Calculated properties

Task: estimate the PBEsol result for HfPt2 (I4/mmm).
Answer: lowest optical phonon at the zone centre (negative if imaginary) 89.88 cm⁻¹

Q: What does PET-OMat-S (machine-learned potential) give for HfZr4Ag (P4/mmm)?
A: The lowest optical phonon at the zone centre (negative if imaginary) is 60.29 cm⁻¹.

Task: estimate the r2SCAN result for LiHg2GaTe4 (I-4).
Answer: lowest optical phonon at the zone centre (negative if imaginary) 26.01 cm⁻¹

Q: What does EAM (force field) give for Co2Cu3Al4 (Pmmm)?
A: The lowest optical phonon at the zone centre (negative if imaginary) is -44.95 cm⁻¹.